Computed values

At the r2SCAN+rVV10 level, adsorption structure of SiHCl3 on dehydrated a-SiO2 bearing 1.4 free OH nm⁻² and strained, surface-exposed silicon atoms (intact molecule, surface coverage 0.69 nm^-2) (remark: one small patch, and a learned potential made the glass; the surface is metastable, as it has a lower form; at best metastable, as a reacted form is lower in r2SCAN+rVV10) shows a shortest nonbonded Cl···H distance between adsorbate Cl and surface H of 2.66 Å, a largest Δd(Si-Cl) on adsorption of 0.018 Å and a largest Δd(Si-H) on adsorption of -0.005 Å.
At the r2SCAN+rVV10 level, SiCl4 on AlN(0001) terminated by a 3:1 mix of NH2 and NH3 on the top Al atoms (intact molecule, surface coverage 1.00 nm^-2) (remark: the slab has an unscreened polarization field; at best metastable, as a reacted form is lower in r2SCAN+rVV10) shows a shortest nonbonded Cl···H distance between adsorbate Cl and surface H of 2.86 Å and a largest Δd(Si-Cl) on adsorption of 0.005 Å.
At the r2SCAN+rVV10 level, BCl3 adsorbed on diamond(100)-(2×1), with one H on each dimer atom (coverage 0.99 per nm², intact) shows a shortest nonbonded Cl···H distance between adsorbate Cl and surface H of 2.92 Å and a largest Δd(B-Cl) on adsorption of 0.003 Å.
According to r2SCAN+rVV10, TiN(111) with 1 ML O on the next N sites, H on 1/3 of the O, and adsorbed SiCl4 (intact molecule, surface coverage 1.08 nm^-2) (remark: an idealized termination) has a shortest nonbonded Cl···H distance between adsorbate Cl and surface H of 2.72 Å and a largest Δd(Si-Cl) on adsorption of 0.002 Å.
At the r2SCAN+rVV10 level, adsorbed Cl2 on Si(111):H with every surface Si site bearing one H (intact molecule, surface coverage 0.87 nm^-2) (remark: at best metastable, as a reacted form is lower in r2SCAN+rVV10) shows a shortest nonbonded Cl···H distance between adsorbate Cl and surface H of 2.14 Å and a largest Δr(Cl–Cl) upon adsorption of 0.046 Å.
According to r2SCAN+rVV10, SiH2Cl2 adsorbed on 4H-SiC(0001), with one H on each top Si atom (coverage 1.02 per nm², intact) has a shortest nonbonded Cl···H distance between adsorbate Cl and surface H of 3.19 Å, a largest Δd(Si-Cl) on adsorption of 0.002 Å and a largest Δd(Si-H) on adsorption of 0.000 Å.
According to r2SCAN+rVV10, Si2Cl6 adsorbed on β-Si3N4(0001) with 6.0 F and 6.0 NH per nm² (coverage 0.67 per nm², intact) has a shortest nonbonded Cl···H distance between adsorbate Cl and surface H of 2.70 Å, a largest Δr(Si–Si) upon adsorption of 0.032 Å and a largest Δd(Si-Cl) on adsorption of 0.012 Å.
At the r2SCAN+rVV10 level, adsorbed SiCl4 on Ge(111):H with every surface Ge site bearing one H (intact molecule, surface coverage 0.80 nm^-2) shows a shortest nonbonded Cl···H distance between adsorbate Cl and surface H of 3.09 Å and a largest Δd(Si-Cl) on adsorption of 0.001 Å.